DFT results

## Pt3Se4Te2 in P-3m1
PBE+D3(BJ) results
a-axis lattice constant: 3.875 Å
c lattice constant: 14.69 Å
ρ_calc: 10.05 g/cm^3
mean NN distance: 2.582 Å
shortest Pt–neighbor distance in the first coordination shell: 2.550 Å
longest Pt bond length in the first coordination shell: 2.637 Å